First-principles data

Task: estimate the LAK result for tetragonal Y2MgCu2 [No. 127] (crystal structure from r2SCAN).
Answer: average Fermi velocity 4.05 ×10⁵ m/s